Within GGA-PBE, neutral V_O (next to 3 Si) in SnSi₃O₈ (Cmmm) (supercell size: 24 atoms, reference: pure elements) is found to have a defect formation energy of 5.92 eV.

Bi₂Se₃(100) surface (Pnma) (11.7 Å thick layer) was studied in GGA-PBEsol, where its surface energy per unit area equals 0.15 J/m^2.